Computed values

## Rh (Fm-3m), Cl trapped at a vacancy, Cl next to 12 Rh
r²SCAN results
nearest Cl–Rh separation: 2.47 Å
d(Cl–V_Rh) with the vacancy at the nearest ideal Rh site: 0.43 Å